Simulation summary

Cu3Al (P4/mmm, no. 123), uniaxially strained by -4.5% along [001], zero transverse strain / EAM (force field) / wavenumber of the lowest-lying optical phonon at the Brillouin zone centre (negative if imaginary): 171.5 cm^-1
Ag2ZnSiH8 (P3m1) / PET-MAD-S 1.6 (machine-learned potential) / E_form: 0.40 eV/atom
In4Se3S (P-3m1), P-3m1 order with 0% unlike pairs / rev-vdW-DF2 / cell volume per atom: 29.2 A^3/atom
MgY4Co (F-43m) / PBE / maximum site-projected spin moment: 0.000 μ_B
Na2RbS3 (Amm2) / HSE06@PBE / theoretical electronic band gap: 2.22 eV
KLaHf2O6 (Fm-3m, no. 225) / PBE / CBM effective mass: 3.31 m_e
LaYFe2O6 (P-3m1, no. 164) / PBEsol (remark: not the ground state) / E_form: -2.35 eV/atom
Li4Ag2ZnSn (R3m, no. 160) / MACE-MPA-0 (machine-learned potential) / Hill shear modulus: 20.65 GPa / VRH Young's modulus: 53.12 GPa / elastic constant C11: 84.74 GPa / elastic constant C12: 26.36 GPa / elastic constant C13: 15.08 GPa / elastic constant C33: 90.81 GPa
MoS2, sheet / PBEsol (remark: without LO-TO splitting) / top zone-centre optical mode: 472 cm^-1
InGaNSb (Pmm2, no. 25) / SevenNet-0 (machine-learned potential) (remark: doubtful: it relaxed to a cell whose proportions differ from the given one's by over 8%) / cell volume per atom: 22.6 A^3/atom
IrRh2Sn (I4/mmm) / MACE-MPA-0 (machine-learned potential) / cell volume per atom: 15.4 A^3/atom
GeO2 (I4_1/amd, no. 141) / PBE+D3(BJ) / energy per atom referenced to the Ima2 structure: -46.27 meV/atom
Mg2ZnO3 (P-3m1, no. 164) / PET-OMAD-S (machine-learned potential) / cell volume per atom: 9.5 A^3/atom
MnO2 (Fd-3m) / PBEsol (remark: not the ground state) / ν_VRH: 0.240 / v_L (polycrystal): 6.737 km s⁻¹ / shear sound speed (polycrystalline): 3.939 km s⁻¹ / Debye temperature from elastic constants: 589.2 K
FePt4Ni3 (P4mm, no. 99) / r²SCAN / mean density of states in a window of roughly ±0.2 eV centred on E_F: 0.904 states/eV per atom / spin polarization near E_F: -61.01 % / maximum site-projected spin moment: 3.300 μ_B
MnZn3 (P4/mmm, no. 123), +2.25% biaxial strain parallel to (100), zero out-of-plane strain / revPBE / net spin moment: 0.00 μ_B/atom